Simulation summary

Be2AlF7 (R-3)
functional: DFT-r2SCAN
enthalpy of formation: -3.64 eV atom⁻¹